Computed values

compound  case  functional  remark  result
β-Si3N4  C-Hf pair (C_Si–Hf_Si), charge -1, spin 1/2, about Cs symmetry, nucleus: N with 1 C at 1.46 Å and 2 Si at 1.74 to 1.78 Å, 1.46 Å from the atom with the most spin, mean of 2 alike  DD-PBE0 on HSE06 geometries  -  isotropic hyperfine parameter A_iso of ¹⁴N 1.06 MHz; nitrogen-14 anisotropic hyperfine parameter (A∥ − a)/2 2.99 MHz; Voronoi atomic spin population ρ 0.059 electrons
α-cristobalite SiO2(101) with 4.9 single silanols per nm²  band of the symmetric N-H stretch of NH2 bonded to Hf (one mode per cell) at the reacting site after the step O-HfBr3* + NH3 → O-HfBr2(NH2)* + HBr (earlier: HfBr4 binds at O-H and loses Br as HBr), 1.6 nm² cell  rev-vdW-DF2  such values missed their lab check in r2SCAN+rVV10; the product may have lower forms  ω_harm 3376 cm-1